Relaxed structures from a DFT study of the reaction TiI4* + H* → TiI3* + HI* on Al-terminated γ-TiAl(110) precovered with 8.8 H per nm²

They can include metastable forms and reference structures, such as a clean host or a free molecule. Learned potentials proposed many of the starting structures, and made any amorphous part.

A slab (Al48H12Ti36), relaxed in rev-vdW-DF2 with the first 48 atoms held:
96
Lattice="12.1905 0 0 -4.0635 11.2331 0 0 0 25" pbc="T T F"
Al 0 1.404 6
Al 4.064 1.404 6
Al 8.127 1.404 6
Al 0 4.212 6
Al 4.064 4.212 6
Al 8.127 4.212 6
Al 0 7.021 6
Al 4.064 7.021 6
Al 8.127 7.021 6
Al 0 9.829 6
Al 4.064 9.829 6
Al 8.127 9.829 6
Ti 2.032 0 7.404
Ti 6.095 0 7.404
Ti 10.159 0 7.404
Ti 2.032 2.808 7.404
Ti 6.095 2.808 7.404
Ti 10.159 2.808 7.404
Ti -2.032 5.617 7.404
Ti 2.032 5.617 7.404
Ti 6.095 5.617 7.404
Ti -2.032 8.425 7.404
Ti 2.032 8.425 7.404
Ti 6.095 8.425 7.404
Al 0 1.404 8.808
Al 4.064 1.404 8.808
Al 8.127 1.404 8.808
Al 0 4.212 8.808
Al 4.064 4.212 8.808
Al 8.127 4.212 8.808
Al 0 7.021 8.808
Al 4.064 7.021 8.808
Al 8.127 7.021 8.808
Al 0 9.829 8.808
Al 4.064 9.829 8.808
Al 8.127 9.829 8.808
Ti 2.032 0 10.212
Ti 6.095 0 10.212
Ti 10.159 0 10.212
Ti 2.032 2.808 10.212
Ti 6.095 2.808 10.212
Ti 10.159 2.808 10.212
Ti -2.032 5.617 10.212
Ti 2.032 5.617 10.212
Ti 6.095 5.617 10.212
Ti -2.032 8.425 10.212
Ti 2.032 8.425 10.212
Ti 6.095 8.425 10.212
Al 4.11 1.415 11.618
Al 8.105 1.369 11.57
Al 4.119 4.219 11.626
Al 8.104 4.234 11.569
Al -0.036 6.97 11.62
Al 4.072 7.028 11.616
Al 8.142 7.048 11.605
Al 0.018 9.823 11.614
Al 4.042 9.799 11.614
Al 8.133 9.877 11.633
Al -0.019 1.429 11.67
Al -0.026 4.185 11.663
Ti 2.139 0.059 13.02
Ti 1.926 8.318 13.047
Ti -1.992 8.452 13.005
Ti 6.155 8.467 13.044
Ti 2.068 11.215 13.046
Ti 10.037 0.02 13.101
Ti 6.229 2.817 13.087
Ti 2.199 2.85 13.093
Ti 10.013 5.549 13.097
Ti 2.101 5.561 13.068
Ti 6.153 5.652 13.055
Ti 9.858 2.791 13.153
H 8.002 2.807 14.105
Al 0.063 1.46 14.312
Al -0.048 4.13 14.302
Al -0.154 6.918 14.35
Al 4.079 7.02 14.281
H 6.343 7.065 14.337
Al 3.917 9.678 14.323
Al 0.002 9.818 14.346
Al 8.232 9.947 14.31
Al 4.05 1.389 14.372
H 6.067 1.377 14.369
H 9.79 1.355 14.444
H 2.322 4.227 14.413
H 9.833 4.215 14.439
H 6.181 4.269 14.379
H 1.722 6.928 14.353
Al 8.238 7.175 14.355
H 5.798 9.823 14.353
Al 4.16 4.231 14.728
Al 8.004 1.104 14.837
Al 8.063 4.514 14.864
H 4.281 4.262 16.326
H 7.945 1.411 16.395
H 7.959 4.188 16.414
